{"formula": "LiN3·H2O", "sg": "P63/mcm", "xc": "HSE06", "calculated band gap [eV]": 5.0}
{"formula": "Bi3Y2La", "sg": "P-3m1", "xc": "r²SCAN+rVV10", "electrons per atom (filled shells, La 5d)": 2.0, "electrons per atom (filled shells, La 4f)": 0.2, "band centre from the Fermi level (filled shells, La 4f) [eV]": -1.37, "electrons per atom (filled shells, Y 4d)": 1.9, "electrons per atom (filled shells, Bi 6s)": 1.6, "band centre from the Fermi level (filled shells, Bi 6s) [eV]": -10.62}
{"formula": "GaIn3", "sg": "Cmcm", "xc": "r2SCAN", "formation energy [eV per atom]": 0.0}
{"formula": "NpBaRb2Te4", "sg": "P2/m", "xc": "r²SCAN+rVV10", "electron density of states mass [m_e]": 7.1, "effective density of conduction states at 300 K [per cm³]": 4.8e+20, "distance to the next conduction band of its spin [eV]": 0.00, "hole mass [m_e]": 1.2, "hole density of states mass [m_e]": 1.9, "effective density of valence states at 300 K [per cm³]": 6.6e+19}
{"formula": "Mg6SeS5", "sg": "C2/m", "xc": "r2SCAN", "electron effective mass [electron masses]": 0.35}
{"formula": "PaTlK2Te4", "sg": "P2/m", "xc": "r²SCAN+rVV10", "calculated band gap [eV]": 0.5}
{"formula": "Ga2PtNb", "sg": "P4/mmm", "xc": "r2SCAN", "elastic constant (C11) [GPa]": 242, "elastic constant (C12) [GPa]": 163, "elastic constant (C13) [GPa]": 137, "elastic constant (C33) [GPa]": 237, "elastic constant (C44) [GPa]": 67.6, "elastic constant (C66) [GPa]": 65.1}
{"formula": "Zn4Ru", "sg": "I4/m", "xc": "r2SCAN", "field gradient Vzz (Ru) [×10²¹ V/m²]": 7.08, "field gradient's asymmetry (Ru)": 0.00, "quadrupole coupling size (Ru) [MHz]": 78.7, "highest NQR line (Ru) [MHz]": 23.6, "field gradient Vzz (Zn) [×10²¹ V/m²]": 5.34, "field gradient's asymmetry (Zn)": 0.95}